compound; symmetry; theory; result
tetragonal GdRhH₂ (gadolinium rhodium hydride); No. 123; r2SCAN meta-GGA; "mass density 9.26 g/cm3; E_coh 4.18 eV/atom; DOS at E_F 0.33 per eV per atom"
monoclinic intermetallic K₄PdSn₄; No. 15; DFT (PBE); "mass density 3.74 g/cm3; E_hull (compound itself excluded from the hull) -29 meV per atom; E_coh 2.56 eV/atom"